DFT results

reaction Rh(C2H4)2Cp(g) + 3/2 SiH2Cl2(g) → RhSi(s) + CpH(g) + 1/2 SiCl2(g) + 2 C2H4(g) + 2 HCl(g); r²SCAN+rVV10//rev-vdW-DF2 (remark: this method missed its lab check, putting depositions too far uphill); reaction energy (electronic) 1.14 eV; ΔG_rxn (200 °C, each gas at 1 bar) -1.03 eV; ΔG_rxn (300 °C, each gas at 1 bar) -1.46 eV; ΔG_rxn (400 °C, each gas at 1 bar) -1.88 eV
reaction ScCp3(g) + 5/2 [AlCl3]2(g) + 8 H2(g) → Al3Sc(s) + 2 AlCp(g) + CpH(g) + 15 HCl(g); rev-vdW-DF2 (remark: this method missed its lab check, putting depositions too far uphill); reaction energy (electronic) 21.01 eV; ΔG_rxn (200 °C, each gas at 1 bar) 16.04 eV; ΔG_rxn (300 °C, each gas at 1 bar) 15.03 eV; ΔG_rxn (400 °C, each gas at 1 bar) 14.05 eV
reaction 3 Ir(CH2CHCH2)(CO)3(g) + 10 SiH3Cl(g) → Ir3Si5(s) + 3 CH3CHCH2(g) + 5 SiCl2(g) + 9 CO(g) + 27/2 H2(g); optB88-vdW//rev-vdW-DF2 (remark: this method missed its lab check, putting depositions too far uphill); reaction energy (electronic) 5.37 eV; ΔG_rxn (200 °C, each gas at 1 bar) -6.19 eV; ΔG_rxn (300 °C, each gas at 1 bar) -8.40 eV; ΔG_rxn (400 °C, each gas at 1 bar) -10.59 eV
reaction MoH2Cp2(g) + 7 CH3OH(g) → Mo(s) + 7 CO(g) + 10 CH4(g); r²SCAN+rVV10//rev-vdW-DF2 (remark: this method missed its lab check, putting depositions too far uphill); reaction energy (electronic) -0.63 eV; ΔG_rxn (200 °C, each gas at 1 bar) -7.49 eV; ΔG_rxn (300 °C, each gas at 1 bar) -8.74 eV; ΔG_rxn (400 °C, each gas at 1 bar) -9.98 eV
reaction Rh(Me-amd)(CO)2(g) + 5/2 O3(g) → Rh(s) + 2 HCN(g) + 3 CO(g) + 5/2 O2(g) + CH4(g) + 3/2 H2O(g), Me-amd: N,N'-dimethylacetamidinate; RPBE//rev-vdW-DF2 (remark: this method missed its lab check, putting depositions too far uphill); reaction energy (electronic) -4.86 eV; ΔG_rxn (200 °C, each gas at 1 bar) -9.79 eV; ΔG_rxn (300 °C, each gas at 1 bar) -10.73 eV; ΔG_rxn (400 °C, each gas at 1 bar) -11.66 eV
reaction 1/2 [RuF5]2(g) + 5/4 [AlH(CH3)2]2(g) → Ru(s) + 5/2 Al(CH3)2F(g) + 5/2 HF(g); RPBE//rev-vdW-DF2 (remark: this method missed its lab check, putting depositions too far uphill); reaction energy (electronic) -6.28 eV; ΔG_rxn (200 °C, each gas at 1 bar) -8.68 eV; ΔG_rxn (300 °C, each gas at 1 bar) -9.19 eV; ΔG_rxn (400 °C, each gas at 1 bar) -9.69 eV
reaction 5 Rh(acac)(CO)2(g) + 3 SiHCl3(g) + 11/2 H2(g) → Rh5Si3(s) + 5 CH3CCH(g) + 5 CH2CO(g) + 10 CO(g) + 9 HCl(g) + 5 H2O(g), acac: acetylacetonate; rev-vdW-DF2 (remark: this method missed its lab check, putting depositions too far uphill); reaction energy (electronic) 23.16 eV; ΔG_rxn (200 °C, each gas at 1 bar) 6.40 eV; ΔG_rxn (300 °C, each gas at 1 bar) 3.18 eV; ΔG_rxn (400 °C, each gas at 1 bar) 0.00 eV
reaction Ir(acac)(CO)2(g) + 5/2 H2(g) → Ir(s) + 4 CO(g) + 3 CH4(g), acac: acetylacetonate; optB88-vdW//rev-vdW-DF2 (remark: this method missed its lab check, putting depositions too far uphill); reaction energy (electronic) 1.21 eV; ΔG_rxn (200 °C, each gas at 1 bar) -1.44 eV; ΔG_rxn (300 °C, each gas at 1 bar) -2.00 eV; ΔG_rxn (400 °C, each gas at 1 bar) -2.54 eV
reaction Ru(acac)2(CO)2(g) + SiH3N(CH3)2(g) → RuSi(s) + 4/5 CH2CCCCH2(g) + CH3NCH2(g) + 2 CH3CHO(g) + 4 CO(g) + 17/5 H2(g), acac: acetylacetonate; rev-vdW-DF2 (remark: this method missed its lab check, putting depositions too far uphill); reaction energy (electronic) 9.11 eV; ΔG_rxn (200 °C, each gas at 1 bar) 1.45 eV; ΔG_rxn (300 °C, each gas at 1 bar) 0.08 eV; ΔG_rxn (400 °C, each gas at 1 bar) -1.28 eV
reaction 9 AlH3(N(CH3)3)(g) + 2 Co(CO)3(NO)(g) → Co2Al9(s) + 9 N(CH3)3(g) + 6 CO(g) + 23/2 H2(g) + N2(g) + 2 H2O(g); optB88-vdW//rev-vdW-DF2 (remark: this method missed its lab check, putting depositions too far uphill); reaction energy (electronic) -0.96 eV; ΔG_rxn (200 °C, each gas at 1 bar) -12.40 eV; ΔG_rxn (300 °C, each gas at 1 bar) -14.66 eV; ΔG_rxn (400 °C, each gas at 1 bar) -16.92 eV
reaction 2 WO2Cl2(g) → W(s) + WOCl4(g) + 3/2 O2(g); optB88-vdW//rev-vdW-DF2 (remark: this method missed its lab check, putting depositions too far uphill); reaction energy (electronic) 7.74 eV; ΔG_rxn (200 °C, each gas at 1 bar) 7.52 eV; ΔG_rxn (300 °C, each gas at 1 bar) 7.48 eV; ΔG_rxn (400 °C, each gas at 1 bar) 7.43 eV
reaction 1/2 [NiCl2]2(g) + 1/2 SiH2Cl2(g) → Ni(s) + 1/2 SiCl4(g) + HCl(g); optB88-vdW//rev-vdW-DF2 (remark: this method missed its lab check, putting depositions too far uphill); reaction energy (electronic) -1.55 eV; ΔG_rxn (200 °C, each gas at 1 bar) -1.62 eV; ΔG_rxn (300 °C, each gas at 1 bar) -1.63 eV; ΔG_rxn (400 °C, each gas at 1 bar) -1.65 eV
the reaction MoF5(g) + 13/2 SiH2I2(g) → MoSi2(s) + 5/4 SiF4(g) + 13/4 SiI4(g) + 13/2 H2(g); r²SCAN+rVV10//rev-vdW-DF2 (remark: this method missed its lab check, putting depositions too far uphill); reaction energy (electronic) -7.74 eV; ΔG_rxn (200 °C, each gas at 1 bar) -8.72 eV; ΔG_rxn (300 °C, each gas at 1 bar) -8.89 eV; ΔG_rxn (400 °C, each gas at 1 bar) -9.07 eV
reaction Rh(C2H4)2Cp(g) + 2 Al(CH3)3(g) → RhAl(s) + AlCp(g) + 3/2 CH2CHCCH(g) + 2 C2H4(g) + 6 H2(g); optB88-vdW//rev-vdW-DF2 (remark: this method missed its lab check, putting depositions too far uphill); reaction energy (electronic) 5.26 eV; ΔG_rxn (200 °C, each gas at 1 bar) -0.09 eV; ΔG_rxn (300 °C, each gas at 1 bar) -0.97 eV; ΔG_rxn (400 °C, each gas at 1 bar) -1.85 eV
the reaction Ir(C2H4)2Cp(g) + 2 Al(CH3)3(g) → IrAl(s) + AlCp(g) + 7/2 C2H4(g) + 3 CH4(g); rev-vdW-DF2 (remark: this method missed its lab check, putting depositions too far uphill); reaction energy (electronic) -1.70 eV; ΔG_rxn (200 °C, each gas at 1 bar) -4.22 eV; ΔG_rxn (300 °C, each gas at 1 bar) -4.73 eV; ΔG_rxn (400 °C, each gas at 1 bar) -5.21 eV
reaction 2 Mo3Si(s) + SiH2I2(g) → Mo5Si3(s) + MoI2(s) + H2(g); optB88-vdW//rev-vdW-DF2 (remark: not checked against measurements); reaction energy (electronic) -1.31 eV; ΔG_rxn (200 °C, each gas at 1 bar) -0.98 eV; ΔG_rxn (300 °C, each gas at 1 bar) -0.91 eV; ΔG_rxn (400 °C, each gas at 1 bar) -0.85 eV
reaction CoH(PF3)4(g) + Al(C2H5)3(g) → CoAl(s) + 4 PF3(g) + 3 C2H4(g) + 2 H2(g); r²SCAN+rVV10//rev-vdW-DF2 (remark: this method missed its lab check, putting depositions too far uphill); reaction energy (electronic) 4.74 eV; ΔG_rxn (200 °C, each gas at 1 bar) -0.67 eV; ΔG_rxn (300 °C, each gas at 1 bar) -1.65 eV; ΔG_rxn (400 °C, each gas at 1 bar) -2.61 eV
the reaction Co(iPr-dad)2(g) + 1/2 Si2H6(g) → CoSi(s) + 2 CH3CH(CH3)NCCHNC(CH3)CH3(g) + 7/2 H2(g), iPr-dad: 1,4-diisopropyl-1,4-diazabutadiene; optB88-vdW//rev-vdW-DF2 (remark: this method missed its lab check, putting depositions too far uphill); reaction energy (electronic) 2.60 eV; ΔG_rxn (200 °C, each gas at 1 bar) -0.86 eV; ΔG_rxn (300 °C, each gas at 1 bar) -1.46 eV; ΔG_rxn (400 °C, each gas at 1 bar) -2.07 eV
reaction [RuF5]2(g) + 14 SiH2Cl2(g) → Ru2Si3(s) + 5 SiCl2F2(g) + 6 SiHCl3(g) + 11 H2(g); RPBE//rev-vdW-DF2 (remark: this method missed its lab check, putting depositions too far uphill); reaction energy (electronic) -21.40 eV; ΔG_rxn (200 °C, each gas at 1 bar) -24.86 eV; ΔG_rxn (300 °C, each gas at 1 bar) -25.49 eV; ΔG_rxn (400 °C, each gas at 1 bar) -26.14 eV
reaction Pt(CH2CHCH2)2(g) + H2(g) → Pt(s) + 2 CH3CHCH2(g); rev-vdW-DF2 (remark: this method missed its lab check, putting depositions too far uphill); reaction energy (electronic) -1.93 eV; ΔG_rxn (200 °C, each gas at 1 bar) -2.06 eV; ΔG_rxn (300 °C, each gas at 1 bar) -2.12 eV; ΔG_rxn (400 °C, each gas at 1 bar) -2.18 eV
reaction Co(CO)3(NO)(g) + Si2H6(g) → CoSi2(s) + 3 CO(g) + 3 H2(g) + NO(g); RPBE//rev-vdW-DF2 (remark: this method missed its lab check, putting depositions too far uphill); reaction energy (electronic) 2.15 eV; ΔG_rxn (200 °C, each gas at 1 bar) -1.02 eV; ΔG_rxn (300 °C, each gas at 1 bar) -1.62 eV; ΔG_rxn (400 °C, each gas at 1 bar) -2.21 eV
reaction 4 RuSi(s) + [RuCl2(CO)3]2(g) → 3 SiO2(s) + 6 Ru(s) + 6 C(s) + SiCl4(g); r²SCAN+rVV10//rev-vdW-DF2 (remark: this method missed its lab check, putting depositions too far uphill); reaction energy (electronic) -14.93 eV; ΔG_rxn (200 °C, each gas at 1 bar) -13.54 eV; ΔG_rxn (300 °C, each gas at 1 bar) -13.28 eV; ΔG_rxn (400 °C, each gas at 1 bar) -12.99 eV
reaction of gaseous Ni(PF3)4 with 2 SiH4(g) to give solid NiSi2, 4 PF3(g) and 4 H2(g); r²SCAN+rVV10//rev-vdW-DF2 (remark: this method missed its lab check, putting depositions too far uphill); reaction energy (electronic) 1.21 eV; ΔG_rxn (200 °C, each gas at 1 bar) -2.33 eV; ΔG_rxn (300 °C, each gas at 1 bar) -2.99 eV; ΔG_rxn (400 °C, each gas at 1 bar) -3.65 eV
reaction 31 Mo(s) + Mo((CH3)3CN)2(N(CH3)2)2(g) → 12 Mo2C(s) + 4 Mo2N(s) + 15 H2(g); r²SCAN+rVV10//rev-vdW-DF2 (remark: this method missed its lab check, putting depositions too far uphill); reaction energy (electronic) -3.87 eV; ΔG_rxn (200 °C, each gas at 1 bar) -15.22 eV; ΔG_rxn (300 °C, each gas at 1 bar) -16.82 eV; ΔG_rxn (400 °C, each gas at 1 bar) -18.49 eV